First-principles data

* N in P63/mmc: MN15-L mean electron effective mass 1.78 m_e
* RbAsCl4 in C2: PBEsol mean electron effective mass 1.08 m_e
* K2PuCl6 in P-3m1: PBEsol (remark: doubtful: the gap is so narrow that the bands may be inverted) mean electron effective mass 2.85 m_e
* ScHf2NbO8 in I-4m2: AM05 mean electron effective mass 1.09 m_e
* C5H4N2O3S2 in P-1, -3.6% biaxial strain parallel to (001): r2SCAN+D3(BJ) mean electron effective mass 2.34 m_e
* anticotunnite Li2O, uniaxially strained by -0.75% along [001]: r2SCAN-L (remark: doubtful: the differences between the cells may be largely numerical noise or rounding) mean electron effective mass 0.81 m_e
* Mg3ZnN2O in P4/mmm: TM (remark: doubtful: the gap is so narrow that the bands may be inverted) mean electron effective mass 0.47 m_e
* BaZrPbO5 in C2/c, -1% biaxial strain parallel to (100): PBEsol mean electron effective mass 0.35 m_e